Simulation summary

r²SCAN+rVV10 run on triclinic C₁₅H₁₀N₄O₂ (P1̄, No. 2) finished: formation energy from the elements = -0.07 eV atom⁻¹
r2SCAN meta-GGA run on cubic Np₃Ba₄LiO₁₂ (Im3̄m, No. 229) finished: formation energy from the elements = -3.22 eV atom⁻¹
r2SCAN meta-GGA run on orthorhombic CdSbS₂Cl (Pnma, No. 62) finished: formation energy from the elements = -0.74 eV atom⁻¹
r²SCAN+rVV10 run on CsRbI2 (P4/mmm) finished: formation energy from the elements = -1.75 eV atom⁻¹
r2SCAN meta-GGA run on rhombohedral Al₄Ti₂C₅ (R3̄m, No. 166) finished: formation energy from the elements = -0.42 eV atom⁻¹
r²SCAN+U run on monoclinic Mo₂CaO₄ (Cm, No. 8) finished: formation energy from the elements = -2.32 eV atom⁻¹
r2SCAN meta-GGA run on orthorhombic Pt₃Sr₂ (Cmce, No. 64) finished: formation energy from the elements = -0.94 eV atom⁻¹
r2SCAN meta-GGA run on triclinic Mg₅I₂O₁₂ (P1, No. 1) finished: formation energy from the elements = -1.75 eV atom⁻¹
r2SCAN meta-GGA run on orthorhombic IrPtCa₂N₂ (Pmmm, No. 47) finished: formation energy from the elements = -0.80 eV atom⁻¹
r2SCAN meta-GGA run on tetragonal Pd₂ScSi₂ (I4/mmm, No. 139) finished: formation energy from the elements = -0.84 eV atom⁻¹
r2SCAN meta-GGA run on Cu2HgSiSe3S (Cm) finished: formation energy from the elements = -0.39 eV atom⁻¹
r2SCAN meta-GGA run on monoclinic RhLa₄Sb (C2/c, No. 15) finished: formation energy from the elements = -0.76 eV atom⁻¹
r²SCAN+rVV10 run on Sr3Ag2Br8 (C2/m) finished: formation energy from the elements = -1.75 eV atom⁻¹
r²SCAN+rVV10 run on trigonal Nd₂GeCl₂ (P3̄m1, No. 164) finished: formation energy from the elements = -1.95 eV atom⁻¹
r2SCAN meta-GGA run on monoclinic Sn₄Mg₃Ba₂ (C2/m, No. 12) finished: formation energy from the elements = -0.58 eV atom⁻¹
r²SCAN+rVV10 run on Rb2Ge3P3 (C2/m) finished: formation energy from the elements = -0.38 eV atom⁻¹